Computed values

PbCdTe$_{2}$ (lead cadmium telluride) [Cm]; rev-vdW-DF2; crystal density 7.418 g/cm^3; average nearest-neighbor distance 2.985 Å; a-axis lattice constant 12.97 Å; unit-cell parameter b 4.363 Å; c lattice constant 4.549 Å; conventional unit cell angle β 90.07 degrees
trigonal ScInAs4N6 [P3m1, trigonal]; PBEsol; crystal density 5.222 g/cm^3; average nearest-neighbor distance 2.031 Å; a-axis lattice constant 3.718 Å; c lattice constant 14.44 Å; average distance from the As site to its 4 nearest neighbors 2.119 Å
Li$_{2}$FeSe$_{3}$ (lithium iron selenide) [Cm]; PBEsol; crystal density 3.982 g/cm^3; average nearest-neighbor distance 2.366 Å; a-axis lattice constant 7.604 Å; unit-cell parameter b 12.51 Å; c lattice constant 5.375 Å; conventional unit cell angle β 90.05 degrees
SrPbTi$_{2}$O$_{6}$ (strontium lead titanium oxide) [P4/mmm]; r2SCAN; crystal density 6.701 g/cm^3; average nearest-neighbor distance 2.118 Å; a-axis lattice constant 3.920 Å; c lattice constant 7.847 Å; average distance from the Ti site to its 6 nearest neighbors 1.961 Å
η-Cu$_{2}$In; PBE; crystal density 8.623 g/cm^3; average nearest-neighbor distance 2.618 Å; a-axis lattice constant 4.475 Å; c lattice constant 5.373 Å; average first-shell bond length around the Cu site 2.836 Å [experimental value: a = 4.29 Å (NiAs type, room-temperature phase)]
B2 CoFe [Pm-3m], +0.8% uniaxial strain along [001]; PBE; crystal density 8.211 g/cm^3; average nearest-neighbor distance 2.470 Å; distance from iron to the closest atom in its first coordination shell 2.470 Å; distance from Fe to its farthest first-shell neighbor 2.470 Å; average transverse strain -0.276 % [experimental value: unstrained CoFe (wairauite, Pm-3m): density = 8.2 g/cm³]
AgCrS2 [P-3m1]; PBEsol; crystal density 5.661 g/cm^3; average nearest-neighbor distance 2.475 Å; a-axis lattice constant 3.504 Å; c lattice constant 6.177 Å; average distance from the Ag site to its 6 nearest neighbors 2.712 Å
Ni-Al compound NiAl$_{2}$ [I4/mmm]; PBE; crystal density 4.614 g/cm^3; average nearest-neighbor distance 2.550 Å; a-axis lattice constant 3.185 Å; c lattice constant 7.996 Å; average distance from the Ni site to its 8 nearest neighbors 2.584 Å
Sr2ZrTiO6 [I4/m]; PBE; crystal density 5.178 g/cm^3; average nearest-neighbor distance 2.122 Å; a-axis lattice constant 5.681 Å; c lattice constant 8.154 Å; minimum distance from Ti to any other atom 1.980 Å
InAl$_{3}$O$_{6}$ (indium aluminum oxide) [Cm]; PBE; crystal density 4.527 g/cm^3; average nearest-neighbor distance 1.856 Å; a-axis lattice constant 12.14 Å; unit-cell parameter b 3.029 Å; c lattice constant 6.025 Å; conventional unit cell angle β 105.0 degrees
HfPbSi$_{4}$N$_{8}$ [Pm]; PBEsol; crystal density 5.893 g/cm^3; average nearest-neighbor distance 1.785 Å; a-axis lattice constant 7.729 Å; unit-cell parameter b 3.078 Å; c lattice constant 7.949 Å; conventional unit cell angle β 114.6 degrees
Pd-Li compound PdLi$_{3}$ [Pm-3m]; PBEsol; crystal density 3.715 g/cm^3; average nearest-neighbor distance 2.719 Å; a-axis lattice constant 3.846 Å; average distance from the Li site to its 12 nearest neighbors 2.719 Å
Pb$_{2}$HfTiO$_{6}$ (lead hafnium titanium oxide) [Fm-3m], +2.4% uniaxial deformation along [110]; r2SCAN; crystal density 9.277 g/cm^3; average nearest-neighbor distance 2.133 Å; distance from lead to the closest atom in its first coordination shell 2.746 Å; distance from Pb to its farthest first-shell neighbor 2.960 Å; average transverse strain -0.667 %
Au-Ga-Bi compound AuGaBi$_{2}$ [P4/mmm]; PBE; crystal density 11.35 g/cm^3; average nearest-neighbor distance 3.197 Å; a-axis lattice constant 5.070 Å; c lattice constant 3.897 Å; average distance from the Au site to its 12 nearest neighbors 3.327 Å
KYZr$_{2}$O$_{6}$ (potassium yttrium zirconium oxide) [P4/mmm]; PBE; crystal density 4.819 g/cm^3; average nearest-neighbor distance 2.217 Å; a-axis lattice constant 4.106 Å; c lattice constant 8.307 Å; average distance from the Zr site to its 6 nearest neighbors 2.080 Å
TaMoN$_{2}$ (tantalum molybdenum nitride) [P-6m2]; PBE; crystal density 11.98 g/cm^3; average nearest-neighbor distance 2.211 Å; a-axis lattice constant 2.918 Å; c lattice constant 5.732 Å; average distance from the Ta site to its 6 nearest neighbors 2.213 Å
Pr$_{2}$MnN$_{2}$Cl$_{2}$ [I4/mmm]; PBEsol; crystal density 6.348 g/cm^3; average nearest-neighbor distance 2.350 Å; a-axis lattice constant 3.863 Å; c lattice constant 15.28 Å; average distance from the Pr site to its 4 nearest neighbors 2.478 Å
GeTiCSn [R3m]; rVV10; crystal density 5.175 g/cm^3; average nearest-neighbor distance 2.271 Å; a-axis lattice constant 3.276 Å; c lattice constant 26.02 Å; average distance from the Ti site to its 3 nearest neighbors 1.998 Å
Ge$_{2}$BiSbTe$_{5}$ [P1], P1 site ordering, fraction of unlike pairs = 56%; PBEsol; crystal density 6.679 g/cm^3; average nearest-neighbor distance 2.848 Å; a-axis lattice constant 7.384 Å; unit-cell parameter b 7.470 Å; c lattice constant 11.29 Å
GeC$_{2}$O$_{6}$ [C222]; PBE; crystal density 3.297 g/cm^3; average nearest-neighbor distance 1.432 Å; a-axis lattice constant 4.499 Å; unit-cell parameter b 8.308 Å; c lattice constant 5.191 Å; average distance from the C site to its 4 nearest neighbors 1.400 Å
B1 LiH; PBE; crystal density 0.826 g/cm^3; average nearest-neighbor distance 1.999 Å; a-axis lattice constant 3.997 Å; average distance from the H site to its 6 nearest neighbors 1.999 Å [experimental value: density = 0.77 g/cm³ (rock-salt), a = 4.08 Å (NaCl type, 298 K)]
AuGaO$_{2}$ (gold gallium oxide) [P4/mmm]; r²SCAN+D3(BJ); crystal density 9.514 g/cm^3; average nearest-neighbor distance 2.063 Å; a-axis lattice constant 3.740 Å; c lattice constant 3.726 Å; average distance from the Ga site to its 4 nearest neighbors 1.870 Å
Ag$_{3}$CuBr$_{4}$ (silver copper bromide) [R-3m]; PBE; crystal density 6.234 g/cm^3; average nearest-neighbor distance 2.841 Å; a-axis lattice constant 4.020 Å; c lattice constant 40.35 Å; average distance from the Br site to its 6 nearest neighbors 2.868 Å
SnReSe4 [P2/m]; rev-vdW-DF2; crystal density 7.394 g/cm^3; average nearest-neighbor distance 2.556 Å; a-axis lattice constant 5.574 Å; unit-cell parameter b 3.630 Å; c lattice constant 6.898 Å; conventional unit cell angle β 92.86 degrees